Simulation summary

We ran DFT (r2SCAN) on a (111)-oriented L12 Fe$_{3}$Pt surface (6.4 Å film) and found that its mean density of states in a window of roughly ±0.2 eV centred on E$_{F}$ is 1.051 states/eV per atom, its spin polarization P close to the Fermi level is -83.85 % and its maximum local spin moment is 3.067 μB.
We ran DFT-PBEsol on a (100)-oriented tetragonal Ag$_{2}$CuAl surface (space group I$\bar{4}$m2) (7.7 Å film) and found that its mean density of states in a window of roughly ±0.2 eV centred on E$_{F}$ is 0.411 states/eV per atom.
When Li3Ga2 (space group R-3m) is calculated with DFT-PBE, the mean density of states in a window of roughly ±0.2 eV centred on E$_{F}$ is 0.188 states/eV per atom.
We ran DFT-PBE on a (100)-oriented orthorhombic La$_{2}$PtAlSi$_{2}$ surface (space group Imm2) (8.5 Å film) and found that its mean density of states in a window of roughly ±0.2 eV centred on E$_{F}$ is 0.689 states/eV per atom.
When a (101)-oriented tetragonal Co$_{2}$B surface (space group I4/mcm) (8.1 Å film) is calculated with revPBE, the mean density of states in a window of roughly ±0.2 eV centred on E$_{F}$ is 1.169 states/eV per atom, the spin polarization P close to the Fermi level is -57.87 % and the maximum local spin moment is 1.322 μB.
We ran DFT (LDA) on the (001) surface of rock-salt GeC (space group Fm-3m) (19.5 Å film) and found that its mean density of states in a window of roughly ±0.2 eV centred on E$_{F}$ is 0.392 states/eV per atom.
When tetragonal HfCoNiSi$_{2}$ (space group I$\bar{4}$m2) is calculated with WC, the mean density of states in a window of roughly ±0.2 eV centred on E$_{F}$ is 0.755 states/eV per atom, the spin polarization P close to the Fermi level is 3.16 % and the maximum local spin moment is 0.197 μB.
We ran DFT-PBE on the (110) surface of TiRhCoAl (space group P4mm) (6.4 Å film) and found that its mean density of states in a window of roughly ±0.2 eV centred on E$_{F}$ is 0.544 states/eV per atom.